Calculated properties

formula; symmetry; theory; result
Sc3Al4; Immm; DFT (r2SCAN); "scandium 3d density of states at the Fermi energy per eV per scandium atom 0.81; aluminum 3p density of states at the Fermi energy per eV per aluminum atom 0.21"
PtAuTeO6; C2/c; DFT (r2SCAN); "K/G 2.83; longitudinal acoustic velocity 4.42 km s⁻¹; transverse elastic wave velocity vt 2.17 km s⁻¹; average sound velocity 2.43 km s⁻¹; θD 310 K; κ_min 0.89 W/(m·K)"